crystal; system; functional; remark; result
Nb at the (530)[001] Σ17 symmetric tilt GB in bcc Mo; one solute atom per 0.87 nm²; PBEsol; only its sign in r2SCAN was checked against measurements; Rice-Wang strengthening energy per solute atom (positive = strengthening, negative = embrittling), solute in its most stable site on either fracture surface -0.02 eV
Ag at the (10-11)[1-210] symmetric tilt grain boundary in hcp Ru; one solute atom per 0.66 nm²; r2SCAN; only its sign was checked against measurements; "Rice-Wang strengthening energy per solute atom (positive = strengthening, negative = embrittling), solute in its most stable site on either fracture surface -1.83 eV; ΔW_sep (solute at its lowest-energy fracture-surface site) -0.45 J m-2"
Pd solute at the Σ9(221)[1-10] STGB in fcc Cu; one solute atom per 0.77 nm²; PBEsol; only its sign in r2SCAN was checked against measurements; effect of solute on work of separation, per solute atom, Rice-Wang (positive = cohesion-enhancing, negative = embrittling), without solute rearrangement to other surface sites 0.01 eV